Crystal & Symmetry & System & Theory & Result \\
\hline
MgCd & P3m1 & +1.5% biaxial strain in the (0001) plane & CHGNet 0.3.0 (machine-learned potential) & elastic strain energy 1.227 meV atom⁻¹; mean biaxial stress (tension positive) 0.571 GPa \\
rhombohedral Bi$_{2}$S$_{3}$ & R$\bar{3}$m, no. 166 & uniaxially strained by +1% along [11$\bar{2}$0] & PBE+D3(BJ) & elastic strain energy 0.509 meV atom⁻¹; uniaxial normal stress (compression negative) 0.700 GPa \\
orthorhombic InGaPAs & Pmm2, no. 25 & uniaxially strained by -1.2% along [010] & SevenNet-l3i5+D3(BJ) (machine-learned potential) & elastic strain energy 0.914 meV atom⁻¹; uniaxial normal stress (compression negative) -1.017 GPa \\
trigonal HfSSe & P3m1, no. 156 & under +4.5% shear between [0001] and [1$\bar{1}$00] & PBE+D3(BJ) & elastic strain energy 1.673 meV atom⁻¹; shearing stress (τ) 0.485 GPa \\